* Ta3N5 (Cmcm), Au on Ta's site, on the 8f site with 6 N neighbours at a mean 2.09 Å, with the pure elements as reservoirs: rev-vdW-DF2 with HSE06 band edges (remark: not checked against measurements) energy of defect formation with the Fermi level at the gap centre 8.86 eV, q minimizing the formation energy E_f(q) at EF = Eg/2 above the VBM 0.00 e
* Ge4SeS3 (P-1), Ba on Ge's site, an ordered alloy, on the 2i site with 3 S neighbours at a mean 2.44 Å, with the pure elements as reservoirs: HSE06 (remark: not checked against measurements) energy of defect formation with the Fermi level at the gap centre -3.70 eV, q minimizing the formation energy E_f(q) at EF = Eg/2 above the VBM 0.00 e, E_form at the VBM (q = 0) -3.70 eV
* BiSbTe3 (P2/m, no. 10), Ba atom occupying a Sb lattice site (BaSb), chemically ordered alloy, elemental reservoirs (Δμi = 0 for all species): HSE06 (remark: an unsure finite-size correction; not checked against measurements) energy of defect formation with the Fermi level at the gap centre -3.10 eV, q minimizing the formation energy E_f(q) at EF = Eg/2 above the VBM -1 e, E_form at the VBM (q = -1) -2.78 eV
* MgSe4Zn3 (P-43m, no. 215), interstitial Mo (Mo_i), chemically ordered alloy, elemental reservoirs (Δμi = 0 for all species): rev-vdW-DF2 with HSE06 band edges (remark: a lower state may be missing; not checked against measurements) energy of defect formation with the Fermi level at the gap centre 3.91 eV, q minimizing the formation energy E_f(q) at EF = Eg/2 above the VBM 2 e
* InAl3P4 (P-43m), Cu on In's site, an ordered alloy, with the pure elements as reservoirs: r²SCAN with HSE06 band edges (remark: not checked against measurements) energy of defect formation with the Fermi level at the gap centre 1.94 eV, q minimizing the formation energy E_f(q) at EF = Eg/2 above the VBM -1 e
* Al3GaP4 (P-43m, no. 215), Ir atom occupying a Ga lattice site (IrGa), chemically ordered alloy, elemental reservoirs (Δμi = 0 for all species): rev-vdW-DF2 with HSE06 band edges (remark: not checked against measurements) energy of defect formation with the Fermi level at the gap centre 2.41 eV, q minimizing the formation energy E_f(q) at EF = Eg/2 above the VBM 0.00 e
* GeSi3 (P-4m2, no. 115), interstitial Pt (Pt_i), chemically ordered alloy, elemental reservoirs (Δμi = 0 for all species): r²SCAN with HSE06 band edges (remark: a lower state may be missing; not checked against measurements) energy of defect formation with the Fermi level at the gap centre 1.23 eV, q minimizing the formation energy E_f(q) at EF = Eg/2 above the VBM 0.00 e
* AlAs8Ga7 (F-43m, no. 216), Nb atom occupying an Al lattice site (NbAl), chemically ordered alloy, elemental reservoirs (Δμi = 0 for all species): r²SCAN with HSE06 band edges (remark: not checked against measurements) energy of defect formation with the Fermi level at the gap centre 2.02 eV, q minimizing the formation energy E_f(q) at EF = Eg/2 above the VBM 0.00 e